First-principles data

[r2SCAN+rVV10] one Hf atom on free-standing graphene with a divacancy whose 4 rim atoms are replaced by N, at the transition state for passing through (remark: the spin state depends on the k-mesh): m_Hirshfeld(Hf) = 0.84 μ_B, total magnetisation = 1 μ_B